Simulation summary

Cl4 O1 Ta1 Tl1 in C2 by HSE → calculated energy band gap 3.0 eV
Y-Ag-Zn compound Y2AgZn5 in Cmcm by r²SCAN → calculated energy band gap 0.0 eV
Mg2CdO2(SO4) in P-1 by r²SCAN → calculated energy band gap 3.6 eV
hafnium zirconium platinum antimonide (HfZr2Pt4Sb4) in I-42m by HSE → calculated energy band gap 1.3 eV
C4H5CdN2O4P in P21/c by r2SCAN+rVV10 → calculated energy band gap 2.8 eV
F1 N1 O2 in P21/c by HSE → calculated energy band gap 6.5 eV
2H-WSe2 in P63/mmc by HSE → calculated energy band gap 1.5 eV; vs observed: band gap 1.2 eV (2H, bulk, indirect)
Ta-V-Ru compound Ta4VRu3 in P4/mmm by r²SCAN → calculated energy band gap 0.0 eV